DFT results

compound & system & theory & remark & result \\
\hline
ferroelectric Pca2_1 Hf$_{0.5}$Zr$_{0.5}$O$_{2}$(001) film sandwiched between Ti-terminated TiN(111) electrodes under short-circuit conditions & 8 cation planes thick, ordered alloy, rock-salt TiN strained to fit the film, abrupt single-domain model, polarization counted from cubic fluorite, with V in place of all the outermost cations and 1/2 O added for each outermost cation at its top interface, polarized away from the top interface, planes counted from the interface that the polarization points away from & r²SCAN+rVV10 & not checked against measurements; some inner layers became distorted & out-of-plane polar cation–anion displacement in cation layer 7 0.12 Å \\
short-circuited oxide capacitor of tetragonal PbTiO$_{3}$ (001) (P4mm) on SrRuO$_{3}$(001) and under SrMoO$_{3}$(001), both electrodes with SrO termination & 17 cation planes thick, ending in TiO2, cubic perovskite SrRuO3 and cubic perovskite SrMoO3 strained to fit the film, abrupt single-domain model, polarized away from the top interface, planes counted from the interface that the polarization points away from & r²SCAN+rVV10 & not checked against measurements & out-of-plane polar cation–anion displacement in cation layer 7 0.26 Å; out-of-plane polar cation–anion displacement in cation layer 8 0.33 Å; out-of-plane polar cation–anion displacement in cation layer 9 0.26 Å; out-of-plane polar cation–anion displacement in cation layer 10 0.33 Å; out-of-plane polar cation–anion displacement in cation layer 11 0.26 Å; out-of-plane polar cation–anion displacement in cation layer 12 0.33 Å \\
T-phase (P4mm) PbZr$_{0.5}$Ti$_{0.5}$O$_{3}$ (001) layer between two grounded Pt (001) contacts & 16 cation planes thick, ending in (Zr,Ti)O2 below and PbO above, ordered alloy, fcc Pt strained to fit the film, abrupt single-domain model, polarized toward the top interface, planes counted from the interface that the polarization points away from & r²SCAN+rVV10 & not checked against measurements & out-of-plane polar cation–anion displacement in cation layer 7 0.35 Å; out-of-plane polar cation–anion displacement in cation layer 8 0.47 Å; out-of-plane polar cation–anion displacement in cation layer 9 0.35 Å; out-of-plane polar cation–anion displacement in cation layer 10 0.47 Å; out-of-plane polar cation–anion displacement in cation layer 11 0.35 Å; out-of-plane polar cation–anion displacement in cation layer 12 0.47 Å \\
shorted thin-film capacitor of wurtzite-structured Al$_{0.86}$B$_{0.14}$N(0001) with V-terminated VN(111) as top and bottom electrodes & 8 cation planes thick, ordered alloy with zigzag chains of the rarer cation, rock-salt VN strained to fit the film, single domain, planes counted from the interface that the polarization points away from & r²SCAN+rVV10 & not checked against measurements; an interface reacted & out-of-plane polar cation–anion displacement in cation layer 7 0.56 Å; out-of-plane polar cation–anion displacement in cation layer 8 0.53 Å \\
wurtzite Al$_{0.67}$Sc$_{0.33}$N(0001) capacitor with short-circuited Ni(111) electrodes & 8 cation planes thick, ordered alloy with zigzag chains of the rarer cation, fcc Ni strained to fit the film, abrupt single-domain model, planes counted from the interface that the polarization points away from & r²SCAN+rVV10 & not checked against measurements & out-of-plane polar cation–anion displacement in cation layer 7 0.50 Å; out-of-plane polar cation–anion displacement in cation layer 8 0.55 Å \\
wurtzite Al$_{0.67}$Sc$_{0.33}$N(0001) capacitor with short-circuited Al(111) electrodes & 8 cation planes thick, ordered alloy with zigzag chains of the rarer cation, fcc Al strained to fit the film, abrupt single-domain model, polarized from bottom to top, with one N vacancy in the layer of cation plane 5 from the bottom, one per 55 Å², neutral cell, planes counted from the interface that the polarization points away from & r²SCAN+rVV10 & not checked against measurements; an electrode reconstructed & out-of-plane polar cation–anion displacement in cation layer 7 0.55 Å; out-of-plane polar cation–anion displacement in cation layer 8 0.59 Å \\